{"formula": "free-standing wurtzite (P6_3mc) ZnO(112̄0) slab with 10 cation layers", "case": "HF adsorbed on both faces, 1 per 29 Å² on each", "xc": "LDA on r²SCAN+rVV10 geometries", "remark": "not checked against measurements", "surface energy σ (mean of both faces, relative to the crystal and free HF at 0 K) [J m⁻²]": 0.36, "energy above the bulk hexagonal wurtzite phase (P63mc) plus free HF at 0 K [meV per cation]": 66.0, "reaction energy per HF taken up by the bare film (negative if exothermic) [eV]": -1.554}